| crystal | system | method | remark | result |
|---|---|---|---|---|
| 3L MoSe2 (AbA/BcB/CbC) | site letters run upward through the stack, cations lowercase and anions uppercase | optB86b-vdW | not checked against measurements | lattice const. (fixed to the 1L value) 3.291 Å; interlayer binding energy Eb per interface 25.14 meV/Å²; potential step (top vacuum minus bottom vacuum) -52.4 mV; perpendicular 2D polarization P⊥ (positive from bottom to top) -0.464 pC/m |
| 6-layer WSe2 with AbA BcB AbA BcB AbA BcB stacking | site letters run upward through the stack, cations lowercase and anions uppercase | optB86b-vdW | not checked against measurements | lattice const. (fixed to the 1L value) 3.297 Å; interlayer binding energy Eb per interface 24.84 meV/Å²; potential step (top vacuum minus bottom vacuum) -50.8 mV; perpendicular 2D polarization P⊥ (positive from bottom to top) -0.450 pC/m |
| a 5-layer stack of BN in Ab Ca Ac Ba Ab stacking | sites lettered from the bottom, anions in capitals | r2SCAN+rVV10 | - | lattice const. (fixed to the 1L value) 2.498 Å |
| 3-layer stack of α-In2Se3 (fourfold side down) in AbBcA CbBaC AbBcA stacking | site letters run upward through the stack, cations lowercase and anions uppercase | rev-vdW-DF2 | not checked against measurements | lattice const. (fixed to the 1L value) 4.057 Å |
| a 5-layer stack of WS2 in AbA BcB CaC BcB CbC stacking | sites lettered from the bottom, anions in capitals | rev-vdW-DF2 | not checked against measurements | lattice const. (fixed to the 1L value) 3.170 Å; interlayer binding energy Eb per interface 22.63 meV/Å²; potential step (top vacuum minus bottom vacuum) -61.1 mV; perpendicular 2D polarization P⊥ (positive from bottom to top) -0.541 pC/m |
| 5-layer stack of MoS2 in AbA BaB CbC BaB AbA stacking | site letters run upward through the stack, cations lowercase and anions uppercase | r2SCAN+rVV10 | - | lattice const. (fixed to the 1L value) 3.171 Å |
| stack of α-In2Se3-type In2S3 (fourfold side up), α-In2Se3-type In2S3 (fourfold side down) and α-In2Se3-type In2S3 (fourfold side down) (bottom to top) in AcBbA BcCaB CaAbC stacking | site letters run upward through the stack, cations lowercase and anions uppercase | r2SCAN+rVV10 | not checked against measurements | lattice const. (fixed to the 1L value) 3.868 Å; magnitude of the electrostatic potential step across a lone α-In2Se3-type In2S3 layer on this lattice 1.64 V |